Calculated properties

Q: What does MACE-MPA-0 (machine-learned potential) give for BiScS2 (space group C2/c, #15) (-2.4% [010] uniaxial strain)?
A: The energy relative to the unstrained cell is 2.483 meV/atom and the uniaxial stress, positive in tension is -1.500 GPa.

Q: What does DFT-r2SCAN give for antiperovskite SnCa3O ((110)-plane biaxial strain: +0.75%)?
A: The energy relative to the unstrained cell is 1.143 meV/atom and the mean in-plane stress, positive in tension is 1.075 GPa.

Q: What does DFT-HSE06 give for WO3 (space group P21/c) (+1.2% shear strain between [001] and [010]) (remark: doubtful)?
A: The energy relative to the unstrained cell is 0.405 meV/atom and the shear stress is 0.763 GPa.

Task: estimate the DFT-r2SCAN result for pyrochlore scandium disilicate ((111)-plane biaxial strain: -3%) (remark: doubtful: two programs disagree under PBEsol).
Answer: energy relative to the unstrained cell 27.68 meV/atom

Task: estimate the r²SCAN+rVV10 result for WF3 (space group C2/m) (+2.4% biaxial strain in the (001) plane, other dimensions held).
Answer: energy relative to the unstrained cell 14.79 meV/atom and mean in-plane stress, positive in tension 7.975 GPa

Task: estimate the rev-vdW-DF2 result for Sn2Ge2SSe3 (space group Pm, #6) (under biaxial strain of +3% in the (001) plane, other dimensions fixed).
Answer: energy relative to the unstrained cell 11.56 meV/atom and mean in-plane stress, positive in tension 2.184 GPa

Q: What does MACE-MPA-0 (machine-learned potential) give for delafossite silver indium oxide (+1% [11-20] uniaxial strain)?
A: The energy relative to the unstrained cell is 0.507 meV/atom and the uniaxial stress, positive in tension is 1.038 GPa.

Q: What does DFT-PBEsol give for rutile tin dioxide (sheared by +4.5% between the [100] and [001] axes)?
A: The energy relative to the unstrained cell is 6.847 meV/atom and the shear stress is 3.966 GPa.

Task: estimate the r²SCAN-L result for PbTiO3 (space group P21/m) (+1.5% biaxial strain in the (100) plane).
Answer: energy relative to the unstrained cell 1.327 meV/atom and mean in-plane stress, positive in tension 1.302 GPa

Task: estimate the DFT-PBEsol result for CdZnTe2 (space group Pmm2) (+2% biaxial strain in the (001) plane).
Answer: energy relative to the unstrained cell 3.763 meV/atom and mean in-plane stress, positive in tension 0.957 GPa

Task: estimate the DFT-PBEsol result for LiAgNaSb (space group P63mc, #186) ((0001)-plane biaxial strain: -0.5%).
Answer: energy relative to the unstrained cell 0.315 meV/atom and mean in-plane stress, positive in tension -0.478 GPa

Q: What does DFT-r2SCAN give for Al5N2P2Sb (space group R3m, #160) (+1.5% [11-20] uniaxial strain)?
A: The energy relative to the unstrained cell is 0.428 meV/atom and the uniaxial stress, positive in tension is 0.858 GPa.

Task: estimate the AM05 result for Ga2Se2Te (space group I41md, #109) (-1% [001] uniaxial strain).
Answer: energy relative to the unstrained cell 0.402 meV/atom and uniaxial stress, positive in tension -0.355 GPa

Q: What does DFT-r2SCAN give for SbAsN6 (space group R3) (+1.5% uniaxial strain along [11-20])?
A: The energy relative to the unstrained cell is 0.662 meV/atom and the uniaxial stress, positive in tension is 1.230 GPa.

Task: estimate the DFT-PBEsol result for HgCdSe2 (space group Cm, #8) ((001)-plane biaxial strain: +1.5%).
Answer: energy relative to the unstrained cell 2.213 meV/atom and mean in-plane stress, positive in tension 0.840 GPa

Task: estimate the DFT-r2SCAN result for Zn8SeTe7 (space group P3m1, #156) ((10-10)-plane biaxial strain: -1%).
Answer: energy relative to the unstrained cell 1.724 meV/atom and mean in-plane stress, positive in tension -1.002 GPa

Task: estimate the r²SCAN+rVV10 result for Hf2ZrSSe5 (space group P3m1, #156) (-1.5% strain along the [11-20] axis, no transverse cell relaxation).
Answer: energy relative to the unstrained cell 2.309 meV/atom and uniaxial stress, positive in tension -2.012 GPa

Q: What does PBEsol+D3(BJ) give for KMg4SbBi2 (space group P4/mmm) (+0.8% uniaxial strain along [001])?
A: The energy relative to the unstrained cell is 0.258 meV/atom and the uniaxial stress, positive in tension is 0.360 GPa.

Q: What does r²SCAN+D3(BJ) give for BiSbSTeSe (space group Cm, #8) ((100)-plane biaxial strain: +1%)?
A: The energy relative to the unstrained cell is 1.340 meV/atom and the mean in-plane stress, positive in tension is 0.714 GPa.

Q: What does DFT-PBEsol give for 2H-copper aluminum oxide (-1.5% [1-100] uniaxial strain)?
A: The energy relative to the unstrained cell is 2.245 meV/atom and the uniaxial stress, positive in tension is -4.235 GPa.

Q: What does DFT-r2SCAN give for rock-salt tin telluride (-0.75% [001] uniaxial strain)?
A: The energy relative to the unstrained cell is 0.914 meV/atom and the uniaxial stress, positive in tension is -1.021 GPa.

Task: estimate the DFT-r2SCAN result for SnBaK2I6 (space group R3, #146) (+1.6% [11-20] uniaxial strain).
Answer: energy relative to the unstrained cell 0.381 meV/atom and uniaxial stress, positive in tension 0.160 GPa

Q: What does r²SCAN+rVV10 give for PtSn2S3Se3 (space group Cm, #8) (under biaxial strain of +2% in the (001) plane, other dimensions fixed)?
A: The energy relative to the unstrained cell is 9.942 meV/atom and the mean in-plane stress, positive in tension is 3.289 GPa.

Task: estimate the DFT-r2SCAN result for Ga2S2Te (space group I41md, #109) (+3% strain along the [100] axis, no transverse cell relaxation).
Answer: energy relative to the unstrained cell 4.701 meV/atom and uniaxial stress, positive in tension 1.894 GPa